{"formula": "an adlayer of atomic H on Mo/Si-terminated tetragonal MoSi2(110)", "case": "1.25 nm² cell", "xc": "rev-vdW-DF2", "remark": "the surface itself rearranges", "work function (16.8 per nm²) [eV]": 4.65, "mean Bader charge per adsorbate (16.8 per nm²) [e]": -0.39}
{"formula": "SiCl adsorbate layer on the Si termination of HfSi(210) (axis convention b < c < a)", "case": "1.07 nm² cell", "xc": "rev-vdW-DF2", "work function (6.5 per nm²) [eV]": 5.15, "mean Bader charge per adsorbate (6.5 per nm²) [e]": -0.33, "work function (9.4 per nm²) [eV]": 5.63, "mean Bader charge per adsorbate (9.4 per nm²) [e]": -0.24, "work function (11.2 per nm²) [eV]": 5.48, "mean Bader charge per adsorbate (11.2 per nm²) [e]": -0.19}
{"formula": "copper (100) surface, bare before adsorption, with 7.9 × 10¹⁴ Cl atoms/cm² adsorbed", "case": "1.01 nm² cell", "xc": "RPBE//r2SCAN+rVV10", "remark": "r2SCAN+rVV10 missed its lab check on level shifts", "work function [eV]": 5.10, "change in work function from the unmodified surface [eV]": 0.76}
{"formula": "SiCl adlayer on the Si-terminated TaSi2(10-12) surface", "case": "1.53 nm² cell", "xc": "rev-vdW-DF2", "remark": "the surface itself rearranges", "work function (11.1 per nm²) [eV]": 5.41, "mean Bader charge per adsorbate (11.1 per nm²) [e]": -0.12}
{"formula": "Ru", "sg": "P6_3/mmc, no. 194", "case": "unsupported (10-10) film with a thickness of 0.23 nm, made, 2 atomic layers, both faces Ru-terminated and cut 0.78 Å above the next layer", "xc": "PBEsol on rescaled r2SCAN geometries", "remark": "this method missed its lab check on elements' work functions; the relaxation wasn't fully converged", "work function [eV]": 5.30}
{"formula": "initially bare RuAl(110), after adsorbing 23.9 F per nm²", "case": "1.00 nm² cell", "xc": "rev-vdW-DF2//r2SCAN+rVV10", "remark": "a rebuilt layer, which a real surface needn't reach; r2SCAN+rVV10 missed its lab check on level shifts; r2SCAN+rVV10's magnetism here may be an artefact", "work function [eV]": 6.49, "change in work function from the unmodified surface [eV]": 1.56}
{"formula": "(010)-oriented NiSi (Pnma axes, b shortest) with 3.5 fluorine atoms per square nanometer adsorbed on its previously bare surface", "case": "1.13 nm² cell", "xc": "r2SCAN+rVV10", "remark": "the starting surface has a lower form", "work function [eV]": 5.54, "change in work function from the unmodified surface [eV]": 0.76}
{"formula": "C5H4Me adsorbate layer on the (111) facet of Rh", "case": "1.57 nm² cell", "xc": "rev-vdW-DF2", "work function (0.6 per nm²) [eV]": 4.72, "mean Bader charge per adsorbate (0.6 per nm²) [e]": -0.10, "work function (1.3 per nm²) [eV]": 4.22, "mean Bader charge per adsorbate (1.3 per nm²) [e]": -0.16, "work function (1.9 per nm²) [eV]": 3.85, "mean Bader charge per adsorbate (1.9 per nm²) [e]": -0.21}